Nb2SrO5 (space group #141) (wavelength: 633, thickness: 10) was studied in GGA-PBEsol, where its ΔR between polarizations at 633 nm equals 35 points, its average 400–700 nm optical absorption per particle volume for a small spherical nanoparticle in water equals 20.2 μm² per μm³, its average 700–1350 nm optical absorption per particle volume for a small spherical nanoparticle in water equals 24.0 μm² per μm³ and its ⟨ε_2^inter⟩ (λ = 800–2500 nm) equals 3.6. Within GGA-PBEsol, Hf3MgS6 (space group #12) (wavelength: 633, thickness: 10) is found to have a ΔR between polarizations at 633 nm of 8 points, an average 400–700 nm optical absorption per particle volume for a small spherical nanoparticle in water of 10.5 μm² per μm³, an average 700–1350 nm optical absorption per particle volume for a small spherical nanoparticle in water of 15.4 μm² per μm³ and a ⟨ε_2^inter⟩ (λ = 800–2500 nm) of 0.5.